| crystal | case | theory | ⟨d(Al)⟩ in the domain interior [Å] | ⟨d(Mg)⟩ in the domain interior [Å] | ⟨d(Zr)⟩ in the domain interior [Å] | avg. Al bond length, DW region [Å] | avg. Mg bond length, DW region [Å] | avg. Zr bond length, DW region [Å] |
|---|---|---|---|---|---|---|---|---|
| 180° wall between polar domains on the (10-10) plane of wurtzite Al0.926Mg0.037Zr0.037N | zigzag IDB*, single disorder realization, 216 sites | r2SCAN+rVV10 | 1.894 | 2.036 | 2.047 | 1.889 | 2.043 | 2.047 |